Computed values

Compound	Symmetry	Theory	Density of states N(E) averaged over approximately E<sub>F</sub> ± 0.2 eV [states/eV per atom]
IrNbTa<sub>2</sub>	P4<sub>2</sub>/mmc	r2SCAN+SOC	0.429